First-principles data

HSE06 run on FrLiAg2S2 (C2/m) finished: strong-absorption edge at α = 10 × 10⁴ cm⁻¹ = 3.735 eV, R at 589 nm = 10.57 %, index of refraction at 589 nm = 1.963, 589 nm extinction coefficient = 0.000, index of refraction at 193 nm = 1.425, 193 nm extinction coefficient = 1.119
SCAN+rVV10 run on SrPdSi(001) slab (P213), slab thickness = 13.0 Å finished: computed bandgap energy = 0.00 eV
r2SCAN run on MnCo2Ge (Fm-3m), Mo(Mn) defect, 1-in-8 replacement finished: DOS near E_F (about ±0.4 eV) = 0.320 states/eV per atom, spin polarization ratio near the Fermi energy = 81.11 %, net magnetic moment of the simulation cell (spin only) = 39 Bohr magnetons, largest local magnetic moment (spin contribution) = 3.349 Bohr magnetons
HSE06 run on TiV2C2 (R-3m) (remark: doubtful: it includes the strain energy of another functional's geometry) finished: enthalpy of formation = -0.81 eV/atom
PBEsol run on cubic perovskite BaNbO3 (Pm-3m), Ge substituting for Nb, 12.5% Ge finished: DOS near E_F (about ±0.4 eV) = 0.271 states/eV per atom
mBEEF run on Li4SeO5 (C2/c), vanadium-for-selenium substitution, 1-in-4 replacement finished: net magnetic moment of the simulation cell (spin only) = 0.999 Bohr magnetons, largest local magnetic moment (spin contribution) = 0.521 Bohr magnetons
PBEsol run on Au2CuZrTe4 (Fmm2) finished: cell volume per atom = 29.5 A^3/atom
PBEsol run on ScZrRuCo (P4mm), Hf(Sc) defect, 1-in-8 replacement finished: DOS near E_F (about ±0.4 eV) = 0.530 states/eV per atom, net magnetic moment of the simulation cell (spin only) = 0.000 Bohr magnetons, largest local magnetic moment (spin contribution) = 0.000 Bohr magnetons
optB88-vdW run on MoAs2 (Cmc21), (100) surface, 9.7 Å film finished: vacuum work function = 4.12 eV
LDA run on CuAg3Mo2Te8 (F222) finished: computed bandgap energy = 0.00 eV
HSE06 run on MgHgZn2Se2S2 (Cm) finished: computed bandgap energy = 1.92 eV
HSE06 run on TaV2N3 (R32) finished: cell volume per atom = 9.2 A^3/atom
HISS run on Ca2Al3Ga5 (C222) (remark: doubtful: it includes the strain energy of another functional's geometry) finished: alloy formation enthalpy from the I4/mmm parent compounds CaAl4 and CaGa4 = -56.68 meV per atom
PBEsol run on Cr3B2(101) slab (P4/mbm), slab thickness = 8.9 Å (remark: doubtful: the cells may be in different spin or electronic states, so their differences needn't come from the stated change) finished: DOS near E_F (about ±0.2 eV) = 0.875 states/eV per atom
HISS+SOC run on SrLaSi4(100) slab (I-4m2), slab thickness = 6.6 Å (remark: doubtful: it includes the strain energy of another functional's geometry) finished: surface formation energy = 0.99 J/m2
HISS run on K2LiScCl6 (I4/m) finished: computed bandgap energy = 6.27 eV